{"formula": "interstitial O atom close to the interface of amorphous HfO2 with single-layer MoS2", "case": "0.0 Å into the monolayer MoS2 from interface 2, bonded to 1 Hf + 1 S at charge 0, bonded to 1 Hf + 1 S at charge -2", "xc": "HSE06+D3(BJ)", "remark": "one site in one model; a metastable level; includes a wider rearrangement of the stack; not converged with the cell's size; this method missed its lab check", "vertical level above valence band of monolayer MoS2 (charge -1 to -2) [eV]": 2.34, "relaxation energy after the vertical transition (charge -1 to -2) [eV]": 0.40, "vertical level above valence band of monolayer MoS2 (charge -2 to -1) [eV]": 1.60, "relaxation energy after the vertical transition (charge -2 to -1) [eV]": 0.34, "mass-weighted displacement ΔQ between the charge states (-1/-2) [amu^½ Å]": 4.7}